Q: What does HSE06 (relaxed in HSE06) + transition-state theory with r²SCAN prefactors give for V_O containing one H in amorphous In_1Ga_3Zn_2O_x (site-averaged value) (remark: a learned potential made the glass; not checked against measurements)?
A: The common logarithm of the jump frequency in s⁻¹, lowest-barrier step from H on a metal to a hydroxyl group, charge +1, 100 °C is -2.5, the common logarithm of the jump frequency in s⁻¹, lowest-barrier step from H on a metal to a hydroxyl group, charge +1, 250 °C is 2.0 and the common logarithm of the jump frequency in s⁻¹, lowest-barrier step from H on a metal to a hydroxyl group, charge +1, 400 °C is 4.5.

Task: estimate the r²SCAN+rVV10 result for the reaction W(CO)6 → W(CO)5* + CO (neutral ligand's displacement) on α-cristobalite SiO2(101) surface with a single-silanol density of 4.9 nm⁻² (periodic surface cell, 1.63 nm²).
Answer: length of the newly formed W-O bond in the product 2.31 Å

Q: What does r2SCAN meta-GGA give for the N_O defect in amorphous InGaZnO4 with a low mass density of 4.75 g cm⁻³ (O site with initial bond lengths O–Zn 1.95, 2.00, 2.05 Å and O–In 2.06 Å, Fermi level at the CBM, chemical potentials from ½N2 and ½O2) (remark: a learned potential made the glass; not checked against measurements, and a related check on crystals missed; one site in one model)?
A: The formation energy in charge state +1 is 5.41 eV and the formation energy in charge state -1 is 4.32 eV.

Q: What does RPBE//rev-vdW-DF2 give for Ni(CO)4 adsorbed on Al/Ni-terminated NiAl(110) precovered with 4.3 CO per nm² (0.94 nm² cell) (remark: the same calculation in rev-vdW-DF2 missed its lab check on clean surfaces; an adsorbed state may be short-lived; it may split as it lands)?
A: The adsorption energy E_ads (negative = bound) is 1.13 eV and the E_ads − E_ads(clean surface), positive if weaker is 0.50 eV.

Q: What does r²SCAN on r²SCAN+rVV10 geometries give for a surface Ru atom (bonded to H and 9 Ru, and to Si of the adsorbate; 0.1 Å above the adsorbate-free surface's top heavy atom; one of 3 alike) beside the adsorbed product of the step SiH3* → SiH2* + H* (earlier: SiH4 dissociates at its bond to H) on pristine ruthenium (0001) substrate (θ = 0.99 nm⁻²) (remark: the product may have lower forms)?
A: The initial-state Bader charge of Ru (no core hole) is -0.19 e and the Bader charge on core-ionised Ru, counting the hole's positive charge is -0.47 e.

Q: What does r2SCAN meta-GGA give for a nearest-neighbor N_O–H_i pair in m-HfO2 (O site (3 × Hf, 2.04–2.14 Å), q = +2) (remark: such values missed their lab check)?
A: The initial-state O 1s core-level binding energy shift relative to the pristine crystal for an atom 1.7 Å from the defect center is 2.81 eV, the initial-state O 1s core-level binding energy shift relative to the pristine crystal for an atom 2.3 Å from the defect center is 0.28 eV, the initial-state O 1s core-level binding energy shift relative to the pristine crystal for an atom 2.6 Å from the defect center is 0.46 eV, the mean initial-state O 1s binding energy shift of 2 atoms at 2.7 Å from the defect centre, relative to the pristine crystal is 0.46 eV, the initial-state O 1s core-level binding energy shift relative to the pristine crystal for an atom 2.8 Å from the defect center is 0.73 eV and the initial-state ΔBE(O 1s) w.r.t. perfect crystal (one atom at r = 3.0 Å from defect center, 3rd highest value of 3 site types at this r) is 0.32 eV.

Q: What does r2SCAN meta-GGA give for tetragonal (P42/nmc) HfO2 with Y on 12.5% of the cation sites and compensating vacancies on 3.12% of the O sites, with the dopants filling adjacent cation planes in turn, normal to the polar phase's a axis (Hf28Y4O62 supercell, zero stress) (remark: the tetragonal cell is distorted, and is tetragonal only on average)?
A: The shortest lattice parameter of the pseudocubic cell is 5.094 Å, the intermediate axis length of the pseudocubic unit cell is 5.125 Å and the longest cell edge in the pseudocubic setting is 5.170 Å.

Q: What does RPBE give for Ta at the Σ9 (114)[1-10] symmetric tilt grain boundary in bcc Mo (1.19 solute atoms per nm²) (remark: the same calculation in r2SCAN missed its lab check)?
A: The segregation energy at the most stable site, relative to the most stable site in bulk Mo (negative = bound) is -0.39 eV.

Q: What does r²SCAN on r²SCAN+rVV10 geometries give for a surface Si atom (bonded to 3 Si, and to N of the adsorbate; 0.4 Å below the adsorbate-free surface's top heavy atom) beside intact adsorbed pyridine on bare Si(100), with buckled dimers (p(2×2)) (coverage 0.85 per nm²)?
A: The initial-state Bader charge of Si (no core hole) is 0.32 e and the Bader charge on core-ionised Si, counting the hole's positive charge is -0.49 e.

Task: estimate the LDA + Kubo-Greenwood on PBEsol geometries result for randomly placed Si atoms on Rh sites in Rh in Fm-3m (2.9 per 100 lattice sites, atoms at rest, averaged over directions) (remark: not checked against measurements).
Answer: residual electrical resistivity 10.3 micro-ohm cm and residual resistivity per unit defect concentration 3.6 μΩ cm per % of sites

Task: estimate the HSE06-D3(BJ)//r²SCAN+rVV10 result for the reaction N-H* + Ru(dmpd)2 → N-Ru(dmpd)* + Hdmpd (Ru(dmpd)2 = bis(2,4-dimethylpentadienyl)ruthenium) at a full inhibitor layer of acetic acid (bound by AcOH + NH2* → C2H3O2* + NH3; 4.3 per nm²) on non-crystalline Si3N4 with 4.3 surface NH2 and 4.3 surface NH per square nanometer (simulation cell cross-section 1.16 nm²) (remark: not checked against measurements; a higher saddle may lie on the way; a spectator ligand has slipped on or left its metal; its edge-sharing tetrahedra may be unusually reactive; one patch of a glass that a learned potential made; the slab has a lower form).
Answer: apparent activation energy relative to the separated reactants 2.89 eV, energy barrier with respect to the adsorbed state 3.66 eV and ΔE_TS = E_TS(with inhibitor) − E_TS(without inhibitor), best site on each surface 2.62 eV